1. TlOs(SO<sub>4</sub>)<sub>2</sub> (C2/m, no. 12): r2SCAN atomic volume 14.5 A^3/atom